Computed values

We ran r²SCAN on Sc₂Ir₅B₄ [#69] and found that its bulk modulus is 236 GPa.

We ran r2SCAN+U on SrNi₂O₄ [#11] and found that its net moment is 0.29 μB/atom.

When FeNi₄Ir₂ [#12] is calculated with r²SCAN, the states at Fermi level with spin-orbit coupling is 0.95 per eV per atom and the cohesive energy with spin-orbit coupling is 5.12 eV/atom.

When K₂AgCl₃F [#71] is calculated with r2SCAN+rVV10, the energy of formation is -1.76 eV/atom.

When Ba₂MgIn₂Sb₄ [#12] is calculated with r2SCAN+rVV10, the elastic constant (C44) is 20.4 GPa, the elastic constant (C55) is 26.7 GPa, the elastic constant (C66) is 25.7 GPa, the elastic constant (C15) is 0.9 GPa, the elastic constant (C25) is -3.9 GPa and the elastic constant (C35) is 0.3 GPa.

We ran r²SCAN on Cu₂AgZn₂Al₂ [#12] and found that its energy of formation is -0.05 eV/atom.

When PuH₂CP₂O₆ [#12] is calculated with r²SCAN, the elastic constant (C11) is 77.0 GPa, the elastic constant (C12) is 22.8 GPa, the elastic constant (C13) is 13.0 GPa, the elastic constant (C22) is 153 GPa, the elastic constant (C23) is 46.4 GPa and the elastic constant (C33) is 84.1 GPa.

We ran r²SCAN on Ti₄SnP₂S [#187] and found that its interband ε2 (3 eV) is 12 and its interband ε2 (5 eV) is 9.0.